According to EAM (force field), Mo3Co3Al2 (space group R32) (remark: without LO-TO splitting) has an ω_max(Γ) of 311 cm⁻¹.